DFT results

a-InGaZnO4 (low density, 5.53 g/cc), O atom (bonded to 2 In and 1 Zn; 2.96 Å from the defect) at an O vacancy holding one H (charge -1; as H on metal; the missing O was bonded to 4 In; nearest metals In at 1.9 Å, In at 2.0 Å, In at 2.5 Å, In at 2.7 Å and Ga at 3.6 Å)
functional: HSE06 on r²SCAN geometries
remark: such values missed their lab check; a learned potential made the glass; metals trap two of the electrons, and in HSE06 such forms are almost never as stable as charge +1; includes a lasting rearrangement of the glass
quadrupole coupling C_Q of ¹⁷O: 5.39 MHz

EtI adsorbed on bare TiN(100), coverage 0.86 per nm², intact
functional: vdW-DF2
shortest bond from adsorbate I to surface Ti: 3.26 Å

a-SiC:H (42 at.% H, Si40C44H60), reaction Si-H + HF → Si-F + H2 of one molecule with one Si-H bond, H bound to 1 Si is displaced from Si with 2 H and 2 C ligands, at a single representative 1.49 Å bond
functional: PBE0-D3(BJ) on r²SCAN+rVV10 geometries
remark: the same calculation in r2SCAN+rVV10 missed its lab check on reaction energies; the glass is a bond-switching model
reaction energy (from the free gas and the empty glass, with the by-product removed to the gas, negative if favourable): -1.10 eV

gas-phase ligand-exchange reaction Ga(CH3)3 + AlH3 → GaH(CH3)2 + AlH2(CH3)
functional: ωB97X-D3(BJ)
Ga-C distance (reacting bond in the first reactant): 1.97 Å
Ga-C Mayer bond order (reacting bond in the first reactant): 1.03
Hirshfeld charge on the Ga in the first reactant: 0.52 e
Al-H distance (reacting bond in the second reactant): 1.59 Å
Al-H Mayer bond order (reacting bond in the second reactant): 0.95
Hirshfeld charge on the Al in the second reactant: 0.49 e

monoclinic HfO2, Pd_Hf center
functional: DD-RSH-CAM
zero phonon line (electron capture at charge -1): 3.69 eV
relaxation energy (electron capture at charge -1): 1.99 eV
mean phonon energy (electron capture at charge -1): 49 meV
classical barrier to nonradiative capture (electron capture at charge -1): 0.36 eV
emission peak if radiative (electron capture at charge -1): 1.70 eV
emission width at 300 K (electron capture at charge -1): 0.85 eV

CH3CH2CH2* → CH3CHCH2* + H* on the N-terminated ε-TaN(10-11) surface
functional: optB88-vdW//rev-vdW-DF2
remark: not checked against measurements
reaction energy (each species adsorbed separately): -0.82 eV

Pca2₁ HfO2 with 3.12% Ba on cation sites, compensated by vacancies on 1.56% of O sites, Hf31BaO63 SQS (one configuration), (111) film strained biaxially by +1%, collective polarization reversal, o-t-o path
functional: DFT-r2SCAN
remark: not checked against measurements; the tetragonal structure is distorted
switching barrier: 72.7 meV per formula unit
energy of the reversed state relative to the start, with the dopants left in place: 43.1 meV per formula unit
spontaneous polarization (half the charge switched along c): 44.5 μC/cm²

Hf0.5Zr0.5O2 with the monoclinic P21/c structure, Y acceptors on 6.25% of the cation sublattice, O-site vacancies (1.56%) providing charge compensation, lattice-matched to the polar phase's (111) plane under 0% biaxial strain, own minimum-energy orientation, cation disorder from a single Hf15Zr15Y2O63 SQS
functional: r²SCAN+rVV10
remark: the monoclinic phase is strongly distorted
effective coordination number of O: 3.2
mean bond length of O: 2.133 Å

gas-phase ion-pair formation e⁻ + 4-MeC6H4NH2 → C7H7⁺ (SMILES Cc1cc[c]cc1) + NH2⁻ + e⁻, parent molecule: 4-methylaniline
functional: r²SCAN-D4//ωB97X-D3(BJ)
remark: not checked against measurements
thermochemical threshold energy at 0 K: 11.74 eV

N on O's site in amorphous Ga-Zn oxide (Ga:Zn = 1:5), at an O site originally bonded to Ga at 1.80 Å, Ga at 1.82 Å, Zn at 1.96 Å
functional: HISS
remark: a learned potential made the glass; not checked against measurements, and a related check on crystals missed; one site in one model
reaction energy of filling the O vacancy (negative if favourable) (from ½N2, charge 0 when empty and -1 when filled, Fermi level at the conduction band minimum): -0.19 eV
reaction energy of filling the O vacancy (negative if favourable) (from ½N2, charge +2 when empty and -1 when filled, Fermi level at the conduction band minimum): -2.68 eV

polar orthorhombic (Pca21) ZrO2 with Y on 6.25% of the cation sites, compensating vacancies on 1.56% of the O sites and uncompensated vacancies on 1.56% of the O sites, stress-free, one quasi-random Zr30Y2O62 cell, uniform polarization reversal with the polar and spacer layers swapping roles
functional: HSE06 on r²SCAN+rVV10 geometries
remark: not checked against measurements
switching barrier: 30.2 meV per formula unit

reaction Al(CH3)3* → Al(CH3)2* + CH3* on Al-terminated RuAl(100) precovered with 2.5 acac per nm², 1.61 nm² cell, acac: acetylacetonate
functional: rev-vdW-DF2
remark: this method missed its lab check on clean surfaces' barriers; it binds differently on the clean surface; the clean surface's cell may differ in width
energy of the transition state less that on the clean surface, both relative to the gas: 0.54 eV

F on O's site in amorphous In-Ga oxide (In:Ga = 3:1), at an O site originally bonded to Ga at 1.85 Å, In at 2.17 Å, In at 2.31 Å, In at 2.32 Å, Fermi level at the conduction band minimum, against ½F2 and ½O2
functional: HISS
remark: a learned potential made the glass; not checked against measurements; one site in one model; includes a lasting rearrangement of the glass
formation energy (charge -1): 2.38 eV

zircon (ZrSiO4), As_O center
functional: DD-RSH-CAM
distance from the As atom to its nearest neighbour, Si (charge 0): 2.12 Å
displacement of the As atom from the lattice site (charge 0): 0.23 Å
distance from the As atom to its nearest neighbour, Si (charge -1): 2.08 Å
displacement of the As atom from the lattice site (charge -1): 0.49 Å

SrRh2Ge2 (space group I4/mmm), r2SCAN structure
functional: DFT-PBEsol
mean Fermi velocity: 6.62 ×10⁵ m/s

reaction tmeda* → CH3N(CH3)CH2CHN(CH3)CH3* + H* on Ni-terminated δ-Ni2Si(100) (axes b < a < c), tmeda: tetramethylethylenediamine
functional: harmonic transition-state theory on RPBE//rev-vdW-DF2
log10 of the forward rate constant in s⁻¹ (200 °C): 1.3
log10 of the forward rate constant in s⁻¹ (300 °C): 3.5
log10 of the forward rate constant in s⁻¹ (400 °C): 5.0
log10 of the backward rate constant in s⁻¹ (300 °C, per site at unit coverages): 5.9
log10 of the reaction probability per collision from the gas (300 °C): -10.2